Computed values

LDA predicts that TiMo2TaS8 (P-6m2) has a D(E) averaged from about 0.4 eV below to about 0.4 eV above EF of 0.297 states/eV per atom.
r2SCAN predicts that a neutral Sc vacancy (11-fold site) in Sc6PdSi2 (P31m) (27-atom cell) has an average displacement of first-nearest-neighbor atoms away from the defect site of -0.035 angstrom and a maximum host-atom displacement of 0.472 angstrom.
RS-DDH gives P_N in ZnTa₂N₄ (Fd3̄m) (substitution level 1/32) a computed widest DOS gap near the Fermi level EF of 1.052 eV and a computed highest occupied to lowest unoccupied eigenvalue gap of 1.052 eV.
r2SCAN+D3(BJ) predicts that SnGeBi₄Te₈ (Cm) (remark: doubtful: the gap is so narrow that the bands may be inverted) has a hole conductivity effective mass (directional harmonic mean) of 0.421 m_e.
HSE06 gives Fe2RuSn3 (Imma) (remark: doubtful: it includes the strain energy of another functional's geometry) an enthalpy of formation of -0.07 eV atom⁻¹.
MGGAC predicts that V_Pd× in Pd₂Te₃ (R3̄m) (periodic cell with 35 atoms) has a D(E) averaged from about 0.4 eV below to about 0.4 eV above EF of 0.521 states/eV per atom.
HSE06 predicts that O_N (site 2 of 3) in Nb₂Mo₂CN₃ (P2/m) (substitution level 1/12) has a substitution energy E_sub of -0.50 eV.
r2SCAN predicts that V₈Al (C2/m) has a lattice parameter along the a axis of 9.462 angstrom, a lattice parameter b of 8.957 angstrom, a unit-cell parameter c of 3.041 angstrom, a crystallographic density Dx of 5.912 g/cm³, a mean nearest-neighbour (NN) spacing of 2.546 angstrom and a mean separation ⟨d⟩ between aluminum and its 14 closest neighbors of 2.814 angstrom.
r2SCAN+SOC gives Hf2Nb2Ta3TiC8 (P1) (remark: doubtful: it includes the strain energy of another functional's geometry) a mixing energy relative to HfNbTi₂C₄ and HfNbTa₂C₄ in the C2/m structure of -13.02 meV/atom.
r2SCAN predicts that V_Pb× (next to 2 Se and 4 Te) in Pb₃Sn₃SeTe₅ (P2/m) (periodic cell with 24 atoms) has an average displacement of first-nearest-neighbor atoms away from the defect site of -0.018 angstrom and a maximum host-atom displacement of 0.267 angstrom.
BEEF-vdW gives the AgAuPdSn(110) surface (F4̄3m) (t_film = 4.6 Å) an E_vac − EF of 4.53 eV.
r2SCAN+D3(BJ)+SOC gives F_N in delta′-NbN (substitution level 1/18) a D(E) averaged from about 0.4 eV below to about 0.4 eV above EF of 0.204 states/eV per atom.
HSE06 gives W₃Mo₂Si₁₀ (I4/mmm) an enthalpy of formation of -0.44 eV atom⁻¹.
HSE06 predicts that the (110) surface of Y3Au4Ga2 (C2/m) (8.2 Å film) has a D(E) averaged from about 0.2 eV below to about 0.2 eV above EF of 0.465 states/eV per atom.
r2SCAN gives Sc₄AgCu₂Zn (R3̄m) a lattice parameter along the a axis of 4.676 angstrom and a unit-cell parameter c of 22.97 angstrom.
HSE06 gives a neutral Pd-on-Zr antisite in ZrPd2 (I4/mmm) (27-atom cell, Pd-rich) (remark: doubtful: it includes the strain energy of another functional's geometry) a ΔEf of -1.26 eV.